First-principles data

Formula	Space group	System	Functional	Remark	ΔEB(Al 2p) relative to the perfect crystal (initial state, mean of 2 atoms 2.6 Å from the defect centre) [eV]
rhombohedral LaAlO3	R-3c	complex of a Ca-on-La substitution and a vacant O site (Ca_La–Va_O), in the q = +1 charge state	r2SCAN meta-GGA	such values missed their lab check, which had only other elements	0.17